First-principles data

formula, space group, case, functional, work function [eV]
Ba₂PdAu(010) slab, "Pmn2₁, #31", -, DFT (r2SCAN), 1.97
YCuC(100) slab, "P4₂/mmc, #131", -, DFT (r2SCAN), 2.19
antiperovskite Ba₃SnO(211) slab, -, -, DFT (PBE), 2.15
CsCl-type ScAu(211) slab, -, -, DFT (r2SCAN), 3.49
La₂PtAu(110) slab, "Fm3̄m, #225", -, r2SCAN+rVV10, 2.81
B19 TiAu, Pmma, (100) surface, r2SCAN+rVV10, 4.51
BaPdSi₃(100) slab, "I4mm, #107", -, DFT (PBE), 3.48
LaGaSi, I41md, (110) surface, DFT (r2SCAN), 3.46
LiBa₂Si₃(202̄1) slab, "P6/mmm, #191", -, DFT (PBE), 2.95
LuRh(110) slab, "Pm3̄m, #221", -, DFT (PBE), 3.79
CaAu2, Imma, (011) surface, DFT (PBE), 3.83
Ba₂Sb(101̄1) slab, "P6₃/mmc, #194", -, r2SCAN+rVV10, 2.47